Computed values

We ran EAM (force field) on the (010) AgAlCu surface (P2₁/m, #11) (11.0 Å film) and found that its surface energy γ is 1.1 J m-2.